When Mg3LaY2Ag3 (space group Amm2) is calculated with HSE12 (remark: doubtful: it includes the strain energy of another functional's geometry), the energy of mixing from MgLaAg and MgYAg in the P-62m structure is 5.089 meV/atom.